{"formula": "monoclinic ZrO2", "sg": "P21/c", "case": "complex of oxygen-site chlorine and zirconium-site scandium, charge +1, spin 1/2, on the O site with 3 Zr at a mean 2.09 Å, about C1 symmetry, nucleus: Zr with 7 O at 2.06 to 2.26 Å, 2.26 Å from the atom with the most spin", "xc": "HSE06", "remark": "this charge is never the stable one; the isotropic part lacks core polarization", "⁹¹Zr anisotropic hyperfine coupling constant b (A∥ = a + 2b) [MHz]": 0.38}